Simulation summary

Formula & Space group & Case & Method & Result \\
\hline
tetragonal InNi$_{2}$Sc$_{2}$ (100) surface & P4/mbm & 7.1-Å-thick slab & PBEsol & mean distance to the nearest neighbour 2.547 Å; distance between the film's outermost nuclei 5.634 Å; shortest distance between two atoms 2.494 Å \\
monoclinic AlGaS$_{3}$ & Cm & - & PET-OMAD-S (machine-learned potential) & formation energy -0.85 eV/atom \\
body-centered tetragonal In (001) surface & - & 18.0-Å-thick slab & PBE & density of states within about 0.2 eV of the Fermi level 0.491 states/eV per atom \\
rhombohedral Si$_{4}$Ge$_{3}$C & R3m & ε$_{biaxial}$ = +3%, strain plane (111) & GFN1-xTB (tight binding) & density of states within about 0.4 eV of the Fermi level 0.167 states/eV per atom \\
SnSiO4 & Pc & neutral Sn vacancy, 24-atom cell, from the pure elements & r²SCAN & formation energy 10.04 eV \\
Ga4AlP4As & Imm2 & - & PET-OMat-S (machine-learned potential) & elastic Debye temperature 411.1 K \\
ZrTi2NbN4 & R3m & (11-20) surface, 6.1 Å film & r²SCAN & work function 3.05 eV \\
pyrite-type PtSb$_{2}$ & Pa$\bar{3}$ & - & r²SCAN & density of states within about 0.4 eV of the Fermi level 0.129 states/eV per atom \\